Calculated properties

LiSO$_3$F [C2/m, no. 12] by r²SCAN -> high-frequency dielectric constant ε$_∞$ (r2SCAN) 2.07